First-principles data

When Cd6SSeTe4 (Cm) is calculated with DD-RSH-CAM+SOC, the calculated direct band gap is 1.660 eV. We ran HISS on C6H6S6 (P2_1/c) (at a pressure of 3 GPa) and found that its calculated direct band gap is 3.820 eV. When wurtzite-derived Zn2PN3 (uniaxial [100] strain of +2.4%) is calculated with DFT-r2SCAN, the calculated direct band gap is 3.895 eV. When SrZrSO6 (P312) is calculated with DFT-HSE06, the calculated direct band gap is 4.125 eV. We ran r²SCAN+D3(BJ) on BI3 (P63/m) (at 4 GPa) and found that its calculated direct band gap is 2.486 eV. When Ag2CdGeSSe3 (Cm) is calculated with DFT-PBEsol (remark: doubtful: the gap is so narrow that the bands may be crossed or inverted), the calculated direct band gap is 0.065 eV. We ran DFT-r2SCAN on BaCaAl2O5 (Cm) and found that its calculated direct band gap is 3.527 eV. We ran DFT-HSE06 on ordered CoSbSe0.25S0.75 (R3) and found that its calculated direct band gap is 1.532 eV and its direction-averaged hole mass m_h (harmonic mean) is 0.340 m_e. When Ge3Si3N8 (R3) (+3% uniaxial strain along [0001], other dimensions held) is calculated with GW (G₀W₀@r²SCAN), the calculated direct band gap is 4.808 eV. When ordered Cs2Na0.5Li0.5BP2 (Cm) is calculated with GW (G₀W₀@HSE06), the calculated direct band gap is 3.462 eV and the median energy of optical excitations is 6.155 eV. We ran DFT-HSE06 on magnesium carbodiimide (MgCN2) (R-3m) ((11-20) in-plane biaxial strain of -0.5%) and found that its calculated direct band gap is 5.853 eV, its direction-averaged hole mass m_h (harmonic mean) is 1.109 m_e, its E(ε) − E(0) is 0.505 meV per atom and its half-trace of the in-plane stress tensor (compression negative) is -1.492 GPa. We ran DFT-PBEsol on Zn2Sb2O7 (C2/m) and found that its calculated direct band gap is 1.747 eV. When KSnP (P6_3mc) is calculated with HSE06@PBE, the calculated direct band gap is 1.376 eV. We ran DFT-PBEsol on NbSI2 (C2) and found that its calculated direct band gap is 0.636 eV. When C4HN5 (P21/c) is calculated with evGW0@r²SCAN, the calculated direct band gap is 7.202 eV. When CsInS2 (R-3m) (constrained to the CsScS2 lattice) is calculated with DFT-r2SCAN, the calculated direct band gap is 2.798 eV. We ran mTASK on K2TeI6 (I4/m) (on the lattice of K2TeAt6) and found that its calculated direct band gap is 2.729 eV. When CaAl2Te4 (P-42m) is calculated with DFT-HSE06, the calculated direct band gap is 2.213 eV, the Hill shear modulus is 5.95 GPa, the isotropic Young's modulus in the Voigt–Reuss–Hill (VRH) scheme is 16.67 GPa, the stiffness matrix element C11 is 37.98 GPa, the stiffness matrix element C12 is 32.93 GPa and the stiffness matrix element C13 is 17.62 GPa. We ran revPBE0 on Cs2PbZn2S4 (C2/m) (+1.6% biaxial strain in (001), no Poisson relaxation) and found that its calculated direct band gap is 3.344 eV and its median energy of optical excitations is 7.003 eV. We ran r²SCAN-L on elemental chlorine (Cl) (Pbca) (at a pressure of 8 GPa) and found that its calculated direct band gap is 2.034 eV. When elemental fluorine (F) (Cmce) is calculated with GW (G₀W₀@HSE06), the calculated direct band gap is 10.90 eV. When ScBiO4 (Cmmm) is calculated with DFT-HSE06 (remark: doubtful: two programs disagree under PBEsol), the calculated direct band gap is 1.881 eV. We ran evGW0@r²SCAN on AuInSnTe4 (I-4) and found that its calculated direct band gap is 0.896 eV. When LiNbTe2 (P6_3/mmc) is calculated with MN12-SX, the calculated direct band gap is 1.274 eV. When C6H18SSi2 (C2/c) (at 6 GPa) is calculated with r²SCAN+rVV10, the calculated direct band gap is 5.130 eV. We ran DD-r²SCANH on CsRbSb2O5 (P1) (constrained to the CsRbBi2O5 lattice) and found that its calculated direct band gap is 5.688 eV. We ran DFT-PBEsol on TiSn3S7Se (R3m) and found that its calculated direct band gap is 0.385 eV. When Sr2ZrO2Se2 (I4/mmm) is calculated with DD-RSH-CAM+SOC, the calculated direct band gap is 3.173 eV. When Te (R-3) (at 1.5 GPa) is calculated with DFT (LDA), the calculated direct band gap is 0.426 eV. Experimentally, Te (P3121) at ambient pressure has a band gap of 0.32 eV (298 K). When akimotoite (magnesium metasilicate) (R-3) (uniaxial [1-100] strain of -3%) is calculated with DFT (LDA), the calculated direct band gap is 6.396 eV. Experimentally, unstrained MgSiO3 (enstatite, Pbca) has a band gap of 8.8 eV (300 K, normal-incidence specular reflectance). We ran DFT-r2SCAN on ordered ScPSe1.5Te1.5 (Pm) (at a pressure of 4 GPa) and found that its calculated direct band gap is 0.263 eV. When C6H11NO2 (P-1) (uniaxial [010] strain of +0.5%) is calculated with HSE06+D3(BJ) (remark: doubtful: a label or description may not fit the structure that was computed), the calculated direct band gap is 6.611 eV and the direction-averaged hole mass m_h (harmonic mean) is 3.583 m_e.